{"formula": "BeBrCl", "sg": "Pbam", "case": "-2% uniaxial strain along [001]", "xc": "r2SCAN+rVV10", "computed Eg^dir [eV]": 6.372}